Q: What does r2SCAN give for the (110) surface of double perovskite Ba2YSbO6 (Fm-3m) (ending in 2 O over Ba2YSbO2)?
A: The energy of filled surface states above the top of the valence band is 0.61 eV, the empty surface state depth below EC is 1.54 eV and the azimuthally averaged tensile surface stress is -0.2 N/m.

Task: estimate the r2SCAN+rVV10 result for the (01-1) surface plane of Sb8Se3S9 (P-1) (terminated by 2 S over Se).
Answer: energy of filled surface states above the top of the valence band 0.12 eV and azimuthally averaged tensile surface stress 0.2 N/m

Q: What does r2SCAN give for the (01-12) surface of MgGeF6 (R-3) (ending in F over 2 F)?
A: The energy of filled surface states above the top of the valence band is 0.81 eV and the azimuthally averaged tensile surface stress is 0.3 N/m.

Task: estimate the r2SCAN+U+rVV10 result for the (10-110) surface plane of CdCl2-type NiI2 (R-3m) (terminated by I over Ni).
Answer: energy of filled surface states above the top of the valence band 0.19 eV and azimuthally averaged tensile surface stress 0.2 N/m

Task: estimate the r2SCAN result for the (110) surface plane of Sr3Ta2O8 (C2/c) (terminated by SrO2 over O).
Answer: energy of filled surface states above the top of the valence band 0.16 eV, empty surface state depth below EC 0.46 eV and azimuthally averaged tensile surface stress 0.0 N/m

Q: What does r2SCAN+U+rVV10 give for the (010) surface plane of CrF5 (Pbcm) (terminated by a half-occupied layer of F over F)?
A: The energy of filled surface states above the top of the valence band is 0.53 eV and the azimuthally averaged tensile surface stress is 0.2 N/m.

Task: estimate the r2SCAN result for the (100) surface plane of CaTi2O5 (Pbam) (terminated by 2 O over Ca and TiO2).
Answer: energy of filled surface states above the top of the valence band 0.23 eV and azimuthally averaged tensile surface stress 0.2 N/m

Q: What does r2SCAN+U give for the (010) surface of Ba3CoRu2O9 (Cmcm) (ending in half a plane of Ba2Co2 over O)?
A: The energy of filled surface states above the top of the valence band is 0.24 eV, the empty surface state depth below EC is 0.22 eV and the azimuthally averaged tensile surface stress is 0.0 N/m.

Q: What does r2SCAN give for the (110) surface of Ca5Te3O14 (Cmce) (ending in Ca over half a plane of Ca2O2 and O)?
A: The energy of filled surface states above the top of the valence band is 0.42 eV, the empty surface state depth below EC is 0.40 eV and the azimuthally averaged tensile surface stress is -0.4 N/m.

Q: What does r2SCAN give for the (001) surface of CaP2O6 (P21/c) (ending in O over PO2 and O)?
A: The energy of filled surface states above the top of the valence band is 1.28 eV and the azimuthally averaged tensile surface stress is 0.5 N/m.

Task: estimate the r2SCAN result for the (001) surface of YTaO4 (P21/c) (ending in O over O and YTa).
Answer: energy of filled surface states above the top of the valence band 0.18 eV and azimuthally averaged tensile surface stress 0.7 N/m

Q: What does r2SCAN give for the (11-24) surface plane of NiAs-type BaO (terminated by BaO over BaO)?
A: The energy of filled surface states above the top of the valence band is 0.10 eV and the azimuthally averaged tensile surface stress is 0.6 N/m.